Calculated properties

Cu$_2$MnGeS$_4$ (No. 121)
functional: DFT (LDA)
net magnetic moment μ: 0.62 μB per atom

C$_2$H$_6$N$_4$Se$_2$ (No. 14), +1.5% biaxial strain parallel to (001)
functional: r2SCAN+D3(BJ)
unit-cell parameter a: 6.344 Å
lattice parameter b: 4.786 Å
length of lattice vector c: 11.81 Å
mass density: 2.527 g cm⁻³
⟨d$_{NN}$⟩: 1.184 Å
shortest bond length from C to its first coordination sphere: 1.313 Å

tetragonal CsAuBr2 (P4/nmm)
functional: DFT-r2SCAN
average volume per atom: 35.2 Å³ per atom

WPt$_2$Al$_4$ (No. 166)
functional: DFT-PBEsol
ΔH$_f$: -0.59 eV/atom